[LAK on r2SCAN geometries] amorphous In-Ga oxide (In:Ga = 2:1), O atom (neighbours Ga at 2.07 Å (which has 6 O), In at 2.11 Å (6 O), In at 2.14 Å (6 O), In at 2.42 Å (7 O); 3.67 Å from the defect) at an O vacancy (charge +2; the missing O was bonded to 2 In and 2 Ga; nearest metals In at 1.8 Å, Ga at 2.1 Å, In at 2.2 Å, Ga at 2.6 Å and Ga at 3.4 Å) (remark: such values missed their lab check; a learned potential made the glass; includes a lasting rearrangement of the glass): quadrupole coupling C_Q of ¹⁷O = -1.72 MHz, field-gradient asymmetry η = 0.68
[HSE06 hybrid DFT] HZO (Pc), complex of strontium on the hafnium site and hydrogen in an interstitial position, polar orthorhombic phase, Hf and Zr in alternate (001) planes, charge 0, spin 1/2, about C1 symmetry, nucleus: Zr with 7 O at 2.02 to 2.31 Å, 2.1 Å from the atom with the most spin (remark: this charge is never the stable one; the isotropic part lacks core polarization): axial ⁹¹Zr hyperfine coupling b (A∥ = a + 2b) = 0.84 MHz
[DD-RSH-CAM] Zn2SnO4 (P4122), Pd on Sn's site (remark: less sure for a partly filled d or f shell; the carriers may be the host's own; a charge may not be stable; the host's gap may be too wide): transition level above valence band (+2/+1) = 1.13 eV, transition level below conduction band (+2/+1) = 3.64 eV
[DFT (PBEsol)] alpha-cristobalite SiO₂ (101) surface carrying 4.9 × 10¹⁴ single silanols/cm², band of the antisymmetric deformation of CH3 bonded to C (4 modes per cell) at the reacting site after the step O-H* + Hf(MeCp)2Me(OMe) → O-Hf(MeCp)2Me* + MeOH, in-plane cell area of 1.6 nm² (remark: such values missed their lab check in r2SCAN+rVV10; the product may have lower forms): harmonic wavenumber (intensity-weighted mean) = 1426 cm-1
[r2SCAN with semicore states] amorphous InGaO_x (In/Ga = 1/1), In atom (bonded to 5 O at 2.05 to 2.37 Å) (the higher in coupling of 2 such), sample 8, generated by quenching, no defect introduced (remark: such values missed their lab check, which had only other elements; a learned potential made the glass): quadrupole coupling C_Q of ¹¹⁵In = 357 MHz
[r2SCAN+rVV10] NH₂/NH-terminated β-Si₃N₄(0001) (6.0 NH₂ nm⁻², 6.0 NH nm⁻²), band of the wag of NH2 bonded to Hf and Si (the lower in wavenumber of 2 such; one mode per cell) at the reacting site after the step N-HfCl2(NH2)* + NH3 → N-HfCl(NH2)2* + HCl (earlier: HfCl4 binds at N-H and loses Cl as HCl, then NH3 replaces the grafted group's Cl with NH2, releasing HCl), in-plane cell area of 1.5 nm² (remark: such values missed their lab check in r2SCAN+rVV10; the product may have lower forms): harmonic wavenumber = 831 cm-1
[dielectric-dependent range-separated hybrid r2SCAN] an adatom of vanadium on free-standing monolayer 2H-MoS2: most stable charge with Fermi level in mid gap = 1 e, highest stable charge = 2 e, lowest stable charge = 0.00 e
[r2SCAN meta-GGA] amorphous InZnO_x (In/Zn = 1/1), In atom (with a share of the trapped electrons; neighbours O at 2.08, 2.11, 2.45 and 2.55 Å; nearest metal Zn at 2.55 Å; 1.84 Å from the defect) at an O vacancy (charge 0; the missing O was bonded to 1 In and 2 Zn; nearest metals Zn at 1.7 Å, In at 1.8 Å, Zn at 2.3 Å, Zn at 3.4 Å and Zn at 3.5 Å) (remark: not checked against measurements; a learned potential made the glass; the structure isn't a minimum in HSE06; with the core hole its sign may differ): initial-state In 1s binding-energy shift (relative to its element's mean in the defect-free film) = -0.13 eV, initial-state In 1s binding-energy shift (relative to the same atom without the defect) = -0.02 eV